DFT (r2SCAN) predicts that ZrTi5Pt4Ni2 (Pm) (remark: doubtful: the cell and its end members may not have kept one structure) has a formation energy referenced to the P21/m phases of Ti3Pt2Ni and Zr3Pt2Ni of 9.26 meV per atom.